Calculated properties

Crystal  Symmetry  System  Method  Remark  Result
Bi2Te2S  -  ultrathin sheet, parallel-stacked bilayer, Te on top of S  RPBE+D3  -  electron affinity 4.42 eV
MnPdNi2  I-4m2  -  MACE-MPA-0 (machine-learned potential)  not the ground state  elastic constant C44 92.20 GPa; highest zone-centre vibration of the computed cell 221.7 cm⁻¹